## Sr2SnPtO6 in Fm-3m
PBEsol results
bulk modulus B: 163 GPa

## Sn3In2Ag3 in R-3m
HSE06 results
remark: doubtful: it relaxed to a cell whose proportions differ from the given one's by over 8%
bulk modulus B: 58 GPa

## LuPo in R-3m
PBEsol results
bulk modulus B: 57 GPa

## YbCl2 in Pnnm
r2SCAN results
bulk modulus B: 29 GPa

## InKAs in C2/m, cell parameters taken from RbInAs
PBEsol results
bulk modulus B: 18 GPa

## Pb2SnMg3As3Sb3 in Cm
r2SCAN results
bulk modulus B: 39 GPa

## PbSrBa2Te4 in P2/m, cell parameters taken from Ba2SrCaTe4
r2SCAN results
bulk modulus B: 37 GPa

## Ni3Pt4Pd in I4/mmm
EAM (force field) results
bulk modulus B: 230 GPa

## Mn4YBaP4 in P4/mmm, 3 GPa
HSE12s results
remark: doubtful
bulk modulus B: 67 GPa

## PbNb6Ti in Amm2
MACE-MPA-0 (machine-learned potential) results
bulk modulus B: 160 GPa

## ordered Cd0.5Hg0.5Se in R3m
r2SCAN results
bulk modulus B: 51 GPa

## CsNaZn2P2 in P4mm
MACE-MPA-0 (machine-learned potential) results
bulk modulus B: 29 GPa

## RbUF6 in R-3
PBEsol results
bulk modulus B: 13 GPa

## ZrCu4Zn in F-43m
HSE06 results
bulk modulus B: 129 GPa

## Sc2Cu2Al in Immm
r2SCAN results
bulk modulus B: 98 GPa

## CsKGe2Bi2 in P3m1
PET-OMat-S (machine-learned potential) results
bulk modulus B: 19 GPa

## Sn2TeO5 in P-421c
SevenNet-0 (machine-learned potential) results
bulk modulus B: 14 GPa

## AlAgCoTi in I-4m2
HSE12s results
remark: doubtful: it relaxed to a cell whose proportions differ from the given one's by over 8%
bulk modulus B: 111 GPa

## CsAuHgSe2 in Cmme, on the lattice of CsAuHgS2
PBEsol results
bulk modulus B: 30 GPa

## TlLaSeTe in P-6m2
PBEsol results
bulk modulus B: 36 GPa

## TiRhCoPb in F-43m
HISS results
remark: not the ground state
bulk modulus B: 170 GPa

## FeCoNi3 in Cmcm
EAM (force field) results
bulk modulus B: 164 GPa

## Pd5GeP in P4/mmm, on the lattice of Pd5SnP
r2SCAN results
bulk modulus B: 135 GPa

## Ag3Pd8 in C2/m
EAM (force field) results
bulk modulus B: 169 GPa